Task: estimate the SevenNet-l3i5+D3(BJ) (machine-learned potential) result for a neutral cadmium vacancy defect (VCd) (site 1 of 6) in Cd6S4SeTe (P3m1, trigonal) (36-atom simulation cell, with respect to the elemental phases).
Answer: formation energy 3.08 eV